Calculated properties

Crystal	Space group	System	Functional	Remark	Result
Si₇Ge₂Sn₅	R3m, rhombohedral	at 1 GPa	r2SCAN	-	a 4.140 Å; unit-cell edge length c 71.02 Å; ρ 4.421 g/cc; average distance from each atom to its closest neighbor 2.467 Å; distance from silicon to the closest atom in its first coordination shell 2.335 Å; distance from silicon to the furthest atom in its first coordination sphere 2.585 Å
Ag₇Al	Fmmm, orthorhombic	-	r2SCAN	-	a 5.788 Å; lattice parameter b 8.155 Å; unit-cell edge length c 11.51 Å; ρ 9.558 g/cc; average distance from each atom to its closest neighbor 2.830 Å; distance from aluminum to the closest atom in its first coordination shell 2.811 Å
Cd₅MgSe₄Te₂	P3m1, trigonal	-	HSE06	-	a 4.427 Å; unit-cell edge length c 21.62 Å; ρ 5.236 g/cc; average distance from each atom to its closest neighbor 2.681 Å; distance from selenium to the closest atom in its first coordination shell 2.577 Å; distance from selenium to the furthest atom in its first coordination sphere 2.688 Å
C10H6As4O4	Fmmm	-	r2SCAN+D3(BJ)	doubtful	a 6.519 Å